We ran the study of adsorption in HSE06 (starting from r²SCAN's structures) on a (0001)-oriented surface of Ti2Ta5Mo2Hg2B16 [R-3m] and found that its O adsorption energy (HSE06) is 2.54 eV.

When Hf12TlInGe4C6 [P-6] is calculated with r²SCAN, the volumetric mass density is 11.87 g/cm3, the E_hull (compound itself excluded from the hull) is 57 meV/atom, the cohesive energy E_c is 6.75 eV/atom and the density of states at the Fermi level is 0.37 per eV per atom.

We ran r²SCAN on Zr3O5(TeO3) [P-1] and found that its volumetric mass density is 5.95 g/cm3 and its cohesive energy E_c is 6.53 eV/atom.

When YHf2Ir2 [I4/mmm] is calculated with r²SCAN, the calculated electronic band gap is 0.00 eV.

When Cs3Cu2AlSn2S8 [P422] is calculated with HSE06, the mean atomic volume is 30.7 A^3/atom.

When Y9Bi5O5 [P4/n] is calculated with r²SCAN+rVV10, the E_form is -2.34 eV/atom.

We ran r²SCAN on Cs3Lu2Cl9 [R-3c] and found that its mean atomic volume is 32.0 A^3/atom.

When Hf6RuSb2 [P-62m] is calculated with r²SCAN, the E_form is -0.55 eV/atom.

When BaZr4Tc3Bi [P4/nmm] is calculated with PBEsol, the E_form is -0.46 eV/atom.

When GdAg4Ir3(SO4)8 [C2/m] is calculated with HSEsol, the mean atomic volume is 13.0 A^3/atom.

When Rb3InSb2 [Ibam] is calculated with r²SCAN+rVV10, the mean atomic volume is 42.5 A^3/atom.

When Cs2Cu2SnSe4 [Ibam] is calculated with r²SCAN+rVV10, the mean specific surface energy of the Wulff polyhedron is 0.31 J m-2, the Wulff area fraction of the main facet family is 39 %, the degree of flatness of the equilibrium particle shape is 1.09, the Wulff shape elongation is 1.18, the sphericity Ψ of the equilibrium particle shape is 0.93 and the E_form (5 nm NP) is -0.716 eV/atom.

We ran r²SCAN+rVV10 on Sr7Bi2S10 [C2] (ISPIN = 1) and found that its E_form is -1.88 eV/atom.

We ran r²SCAN on Ta4MnSi3 [I4/mcm] and found that its largest site-resolved magnetic moment is 2.81 Bohr magnetons, its magnetisation μ_0M is 0.00 T, its modulus of the electron spin polarization P(E_F) is 0.00 % and its energy of the lowest non-ferromagnetic order relative to the ferromagnetic state is -37 meV per magnetic atom.

When NaMg3Ti7SiO16 [P1] is calculated with r²SCAN+U, the calculated electronic band gap is 1.24 eV.

We ran HSE06 on CuGa2O2(PO4) [C2/c] and found that its mean atomic volume is 19.1 A^3/atom.